{"compound": "a-InGaZnO4 obtained at a quenching rate of 3 K ps⁻¹", "system": "H atom (neighbours Zn at 1.65 Å (which has 3 O), Ga at 1.76 Å (3 O); nearest O at 2.73 and 2.75 Å; H at 2.27 Å) at an O vacancy holding two H (charge 0; as two H on metals; the missing O was bonded to 2 In, 1 Ga and 1 Zn; nearest metals Ga at 1.7 Å, Zn at 2.0 Å, In at 2.2 Å, In at 2.6 Å and Zn at 3.3 Å)", "method": "LAK on r²SCAN geometries", "remark": "such values missed their lab check, which had only other elements; a learned potential made the glass", "quadrupole coupling C_Q of ²H [MHz]": 0.058, "field-gradient asymmetry η": 0.43}